First-principles data

With r2SCAN, we obtain for Ti6InSe (Pm-3) a net magnetization of 0.53 μB/atom. Calculations on BePdS2 (P-4m2) with r2SCAN yield a net magnetization of 0.00 μB/atom. Calculations on MoTc3AlB4 (Pmm2) with r2SCAN yield a net magnetization of 0.00 μB/atom. With r2SCAN, we obtain for NaSr2ReO6 (P21/c) a net magnetization of 0.00 μB/atom. Calculations on LiHf2N3 (Immm) with r2SCAN yield a net magnetization of 0.00 μB/atom. With r2SCAN+rVV10, we obtain for Cs3BSb2 (P21/c) a net magnetization of 0.00 μB/atom. Calculations on PrRhTl4Pb (P4/mmm) with r2SCAN+rVV10 (remark: 4f moments left out) yield a net magnetization of 0.00 μB/atom. With r2SCAN+rVV10, we obtain for bismuth sulfobromide (BiSBr) (P4/nmm) a net magnetization of 0.00 μB/atom. With r2SCAN, we obtain for ThTcBN (P4/nmm) (remark: the magnetic order is undecided) a net magnetization of 0.11 μB/atom. With r2SCAN, we obtain for TiCo2Si2 (I4/mmm) a net magnetization of 0.00 μB/atom. With r2SCAN+rVV10, we obtain for barium monogermanide (BaGe) (Cmcm) a net magnetization of 0.00 μB/atom. Calculations on RbNa2Nb3O9 (Amm2) with r2SCAN+rVV10 yield a net magnetization of 0.00 μB/atom.